Computed values

- VCr [Imma]: r2SCAN average V Bader charge 0.40 e, average Cr Bader charge -0.40 e
- Heusler MnCo2Si: r2SCAN elastic modulus c11 354 GPa, elastic modulus c12 180 GPa, elastic modulus c44 168 GPa
- C18H20CuN2O10S2 [P-1]: r2SCAN+rVV10 magnetization 0.023 T
- CuAuGa2Se4 [I-42m]: r2SCAN copper 3d density of states at the Fermi energy per eV per copper atom 0.010, gold 5d density of states at the Fermi energy per eV per gold atom 0.005, gallium 4s density of states at the Fermi energy per eV per gallium atom 0.00, gallium 4p density of states at the Fermi energy per eV per gallium atom 0.00, selenium 4p density of states at the Fermi energy per eV per selenium atom 0.006
- ordered Hf0.5Zr2.5N2 [C2/m]: r2SCAN reflectance at 450 nm 47 %, reflectance at 550 nm 55 %, reflectance at 633 nm 54 %, reflectance at 650 nm 54 %
- TaTiB4 [Immm]: r2SCAN titanium electric field gradient (V_zz) 2.18 ×10²¹ V/m², asymmetry parameter of the electric field gradient at Ti 0.25, magnitude of C_Q(Ti) 13.0 MHz, highest ν_NQR(Ti) 2.78 MHz, tantalum electric field gradient (V_zz) 7.71 ×10²¹ V/m², asymmetry parameter of the electric field gradient at Ta 0.36
- Au3AgZr4 [P4mm]: r2SCAN calculated energy gap including spin-orbit interaction 0.00 eV
- Pu2InLiCl8 [P2/m]: r2SCAN+rVV10 electron DOS effective mass 21 m_e, N_c at 300 K 2.4e+21 cm^-3, separation between the lowest conduction band and the next one of the same spin 0.15 eV, hole effective mass 9.5 m_e, hole DOS effective mass 6.8 m_e, hole effective density of states (Nv) at 300 K 4.5e+20 cm^-3